Simulation summary

According to MACE-MPA-0 (machine-learned potential), neutral P on the As site (site 1 of 4) in Ga₇P₃As₄ in Imm2 (28-atom supercell, referenced to the pure elements) has a ΔEf of -0.2 eV.

At the HSE06 level, Ca₃Zn₄ in Immm shows a density of states within about 0.4 eV of the Fermi energy of 0.564 states/eV per atom.

At the r²SCAN+rVV10 level, a nanosheet of Ge₂Bi₂S₅ in P3̄m1 (1 ML) shows a formation energy from the elements of -0.3 eV/atom.

At the PBEsol level, neutral Ti on the Nb site in TiNbRu₂ in P4/mmm (32-atom supercell, referenced to the pure elements) shows a ΔEf of -1.1 eV.

According to r2SCAN, KTl in Cmce has a computed largest spacing between adjacent energy levels near the Fermi level of 0.284 eV and a computed energy gap between occupied and unoccupied states of 0.284 eV.

At the PET-MAD-S 1.6 (machine-learned potential) level, the (110) facet of CuAl₄ in I4/mmm (thickness t = 6.0 Å) shows a surface formation energy of 1.2 J/m².

At the PET-OMat-S (machine-learned potential) level, a neutral Te monovacancy in Ta₄CuTe₄Se₄ in I4̄m2 (26-atom supercell, referenced to the pure elements) shows a ΔEf of 1.8 eV.

According to HSE06, S-site Cl (next to 6 Ca) in Ca₂MgS₃ in P3̄m1 (1 in every 12 substituted) (remark: doubtful) has a net spin magnetisation per cell of 0.500 μB and a maximum site-projected spin moment of 0.022 μB.

According to r2SCAN, FeCo₅Al₆ in Cmmm has a lattice parameter a of 3.994 angstrom, a unit-cell edge length b of 11.98 angstrom, a unit-cell parameter c of 5.652 angstrom, a calculated density of 6.290 g/cm³, a mean NN distance of 2.437 angstrom and a shortest interatomic distance d_min of 2.430 angstrom.

According to r²SCAN+SOC, Ti₂FePt in P4/mmm has a density of states within about 0.4 eV of the Fermi energy of 0.821 states/eV per atom.

At the GAM level, Si-site Ge (next to 8 Mn and 6 Si) in Mn₃Si₄ in I4/mmm (1 in every 20 substituted) shows a density of states within about 0.4 eV of the Fermi energy of 0.538 states/eV per atom, a spin polarization near the Fermi level of -34.98 %, a net spin magnetisation per cell of 3.939 μB and a maximum site-projected spin moment of 0.910 μB.

At the HSE06 level, the (110) facet of Ca₂BiF in P2₁/c (thickness t = 10.6 Å) shows a surface formation energy of 0.6 J/m².